TlKCl4 [I4_1/a], (101) facet, t_film = 12.6 Å
functional: HSE
ionization potential: 8.12 eV

HfSTe [P3m1], ultrathin sheet, number of layers: 3
functional: HSE12s
ionization potential: 4.98 eV

LaSO [Cmce], (110) facet, t_film = 8.0 Å
functional: GGA-PBEsol
ionization potential: 3.65 eV

NaSe [P6_3/mmc], (11-20) facet, t_film = 9.3 Å
functional: HISS
ionization potential: 5.02 eV

Ba3Na3AsSb2, (10-10) surface slab, ~7 Å thick, indexed on the ordered crystal's axes
functional: HSE12
ionization potential: 3.19 eV

InAuTe2 [P2_1], (100) facet, t_film = 6.8 Å
functional: HSE
ionization potential: 5.78 eV

SnGe3 [Cmcm], (001) facet, slab thickness 4.2 Å, H-passivated
functional: optB88-vdW
ionization potential: 5.10 eV

TlSrO2Br [P2_1/m], (010) facet, t_film = 6.5 Å
functional: TASK
ionization potential: 5.50 eV

CoSrAsO6 [P312], (11-20) facet, t_film = 7.3 Å
functional: GAM
ionization potential: 6.46 eV

UCs2O4 [I4/mmm], (100) facet, t_film = 6.5 Å
functional: GGA-PBEsol
ionization potential: 3.15 eV

BiLaO2Se [P2_1/m], (010) facet, t_film = 8.1 Å
functional: r2SCAN+D4
ionization potential: 4.28 eV

CuLaO3 [Ama2], (010) facet, t_film = 6.3 Å
functional: r²SCAN
ionization potential: 4.88 eV

AuSrP [P2_13], (001) facet, t_film = 9.8 Å
functional: r2SCAN+D4
ionization potential: 3.77 eV

ThSe2Cl2 [C2/m], ultrathin sheet, number of layers: 1
functional: vdW-DF-cx
ionization potential: 6.02 eV

Lu2O2Se [P-3m1], (11-20) facet, t_film = 3.7 Å
functional: HSE
ionization potential: 5.59 eV

Pt4S5Te3 [Pm], ultrathin sheet, number of layers: 1
functional: HSE06+D3(BJ)
remark: doubtful
ionization potential: 5.31 eV